{"formula": "tetragonal BeZnTe2", "sg": "P-4m2", "xc": "r²SCAN", "highest zone-centre vibration of the computed cell [cm⁻¹]": 462.4, "energy of mixing from ZnTe and BeTe in the F-43m structure [meV/atom]": 19.59}
{"formula": "trigonal LaYO3", "sg": "P3m1", "case": "1:1 superlattice", "xc": "PBEsol", "highest zone-centre vibration of the computed cell [cm⁻¹]": 491.1}
{"formula": "BN", "sg": "F-43m", "xc": "HSE06", "highest zone-centre vibration of the computed cell [cm⁻¹]": 1185}
{"formula": "monoclinic CdZn2SeS2", "sg": "Cc", "xc": "PET-MAD-S 1.6 (machine-learned potential)", "highest zone-centre vibration of the computed cell [cm⁻¹]": 313.4, "energy of mixing from CdZn2Se3 and CdZn2S3 in the Cc structure [meV/atom]": 4.216}